First-principles data

compound & symmetry & system & method & remark & result \\
\hline
HfZr₄Zn₃ intermetallic & P4/mmm & vanadium-for-zirconium substitution (next to 4 Hf, 4 Zn and 4 Zr), 1 in 16 & PBEsol & - & ΔE_sub 0.8 eV \\
Rb₂NbBr₄I₂ & I4/mmm & neutral rubidium vacancy (V_Rb), 36-atom cell & r²SCAN & doubtful: a missing or small moment may come from starting with too little spin, or none & density of states within about 0.4 eV of the Fermi energy 0.755 states/eV per atom \\
Ti₂MoGe₆ (titanium molybdenum germanide) & C222 & (001) face, 13.4 Å film & SevenNet-0 (machine-learned potential) & - & γ_surf 0.9 J m-2 \\
Ti₂PtCuAl₂ intermetallic & P-6m2 & (11-20) face, 6.5 Å film & PBEsol & - & γ_surf 2.0 J m-2 \\
PtZn3 & I4/mmm & (100) surface, 5.6 Å film & PBEsol & doubtful & density of states within about 0.2 eV of the Fermi energy 0.329 states/eV per atom \\
AgZnAlSe₃ (silver zinc aluminum selenide) & P1 & - & HSE06 & - & atomic volume 24 Å³ per atom \\
silver copper sulfide (100) surface & Pnma & 7.9 Å film & sX-LDA & - & ionization potential 4.1 eV \\
Pb6S5Te & P2/m & Se substituting for Te, 1 in 4 & WC & doubtful: it includes the strain energy of another functional's geometry & ΔE_sub -0.6 eV \\